barium gold indium germanide BaAuIn2Ge in Fmm2, No. 42 by r2SCAN meta-GGA -> a-axis length 6.648 Å, lattice parameter b 6.653 Å, length of lattice vector c 11.74 Å, theoretical density 8.143 g/cm3, average nearest-neighbor distance ⟨d_NN⟩ 2.859 Å, ⟨d_NN⟩ for Ge 2.573 Å
Ag-Cu compound Ag5Cu4 in C2/m, No. 12, magnesium replacing silver (site 2 of 3), 1 in 20 by r2SCAN meta-GGA -> a-axis length 4.077 Å, lattice parameter b 4.095 Å, length of lattice vector c 16.00 Å, average distance from the dopant site to its 13 nearest neighbors 2.857 Å, volumetric strain based on volume per atom 0.076 %
alpha-silicon nitride, niobium replacing silicon (site 2 of 2), 1 in 24 by r2SCAN meta-GGA -> a-axis length 7.810 Å, length of lattice vector c 5.669 Å, average distance from the dopant site to its 4 nearest neighbors 1.968 Å, volumetric strain based on volume per atom 2.119 %
lanthanum yttrium sulfide La6YS8 in I4/mmm, No. 139 by r2SCAN meta-GGA -> a-axis length 8.278 Å, length of lattice vector c 11.71 Å
strontium hafnium oxide Sr2Hf3O8 in C2/m, No. 12, sulfur replacing oxygen (site 2 of 3), 1 in 16 by HSE06 hybrid DFT -> a-axis length 12.17 Å, lattice parameter b 6.610 Å, length of lattice vector c 5.473 Å, average distance from the dopant site to its 2 nearest neighbors 2.516 Å, volumetric strain based on volume per atom 2.868 %
scandium palladium silicide Sc2PdSi2 in P4/mbm, No. 127 by r2SCAN meta-GGA -> a-axis length 6.360 Å, length of lattice vector c 4.181 Å, theoretical density 4.958 g/cm3, average nearest-neighbor distance ⟨d_NN⟩ 2.558 Å, shortest interatomic distance 2.423 Å
tantalum tungsten sulfide TaWS4 in R3m, No. 160 by r²SCAN+D3(BJ) -> a-axis length 3.245 Å, length of lattice vector c 36.58 Å
Sc4Ge2O in I4/mmm, No. 139, silicon replacing germanium, 1 in 10 by r2SCAN meta-GGA -> a-axis length 4.146 Å, length of lattice vector c 14.71 Å, average distance from the dopant site to its 9 nearest neighbors 2.894 Å, volumetric strain based on volume per atom -0.161 %